Computed values

H-terminated Si(100)-(2×1) (one H per dimer atom) vs. a-SiO2 (4.1 OH/nm²), initial uptake of dicarbonyl(cyclopentadienyl)(ethyl)ruthenium with no inhibitor, under 10 Pa of precursor | transition-state theory on HSE06-D3(BJ)//r2SCAN+rVV10 (no better than guessing on published processes) (remark: r2SCAN+rVV10 missed its lab check on sticking probabilities; first steps on ideal surfaces, not a film's selectivity; one patch of a glass that a learned potential made; the slab has a lower form; this approach missed its lab check on selectivity; uptake on SiO2 is rough) | log10 uptake rate ratio (H-terminated Si/SiO2) at 150 °C: -13.6 | log10 uptake rate ratio (H-terminated Si/SiO2) at 250 °C: -10.9 | log10 uptake rate ratio (H-terminated Si/SiO2) at 350 °C: -9.0